- orthorhombic Rb2NiP2 in Cmcm: HSE06 calculated least direct gap 1.99 eV, calculated band gap with spin-orbit coupling 1.86 eV
- triclinic C28H26N4NiS4 in P-1: r2SCAN+rVV10 calculated least direct gap 1.92 eV
- MgO6H12I8 in P-1: r2SCAN+rVV10 calculated least direct gap 1.62 eV, calculated band gap with spin-orbit coupling 1.34 eV
- AgCd2WO6 in C2/m: r2SCAN calculated least direct gap 0.80 eV, calculated band gap with spin-orbit coupling 0.65 eV
- C18H24N2O10S2 in P-1: r2SCAN+rVV10 calculated least direct gap 3.27 eV
- orthorhombic InTiF5 in Immm: GW (G0W0@r2SCAN) calculated least direct gap 4.87 eV, quasiparticle weight at valence top 0.79, quasiparticle weight at conduction bottom 0.70, calculated band gap with spin-orbit coupling 4.37 eV, calculated least direct gap with spin-orbit coupling 4.87 eV
- SrLaFeTiO6 in F-43m: HSE06 calculated least direct gap 3.46 eV
- NaCrP2Se6 in C2: HSE06 calculated least direct gap 2.04 eV